- wurtzite ZnO(10-10) fluorinated to 11.9 F/nm², surface Zn atom (bonded to 3 O, and to F of the adsorbate; 2.6 Å below the adsorbate-free surface's top heavy atom) beside reacted HF (split into F (on Zn) and H (on O)), θ = 0.75 nm⁻²: r2SCAN on r2SCAN+rVV10 geometries (remark: the surface is metastable, as it has a lower form; other products may be lower) Bader charge of Zn (ground state) 1.29 e, Bader charge of Zn (with the core hole, counting its charge) 1.89 e